Calculated properties

HSE predicts that CaZn2GaSi [No. 107] (on the lattice of SrZn2GaSi) has a theoretical band gap of 0.0 eV. Experimentally, GeTe (R3m) has a density of 6.19 g/cm³ (298 K). rVV10 predicts that GeTe [No. 31] has a density of 5.681 g/cm³, a mean distance to the nearest neighbour of 2.828 Å, a lattice constant a of 4.299 Å, a lattice constant b of 4.369 Å, a lattice constant c of 6.232 Å and a mean distance from the Te site to its 3 nearest neighbours of 2.900 Å. r²SCAN gives EuSb2O4I [No. 123] a volume of 18 Å³ per atom. HISS gives Sc2TiZn [No. 123] a theoretical band gap of 0.0 eV. PBEsol+DMFT predicts that L10 NiFe [P4/mmm] (+3.6% shear strain between [001] and [100]) has a largest lasting moment of a d shell in the paramagnet of 2.240 μB and a largest instantaneous moment of a d shell of 2.587 μB. r²SCAN gives Ni2B [No. 140] (+2.4% uniaxial strain along [001], other dimensions held) (remark: without LO-TO splitting) a highest zone-center phonon of 480 cm⁻¹. B1WC predicts that Ca3SbIBr2 [No. 123] has a volume of 33 Å³ per atom. MACE-MPA-0 (machine-learned potential) predicts that Y2SeH4 [No. 166] has a bulk modulus of 75 GPa.